We ran r2SCAN ΔSCF on r2SCAN+rVV10 geometries on an N atom (in a molecule with no bond to the surface; bonded to N and C) of intact adsorbed benzotriazole on NH2/NH-terminated β-Si3N4(0001) with 6.0 NH2 nm⁻² and 6.0 NH nm⁻² (coverage 0.67 per nm²) (remark: its lab check passed, but had no case like this; less sure, as electrons probably drifted into a level that the hole pulls down) and found that its N 1s core ionization energy (relative to the vacuum level of the surface with no adsorbate, calibrated using one experimental peak) is 403.50 eV, its ΔEB(N 1s) relative to the substrate line is 3.08 eV and its final-state (screening) contribution to the N 1s binding energy shift from the substrate line is 0.71 eV.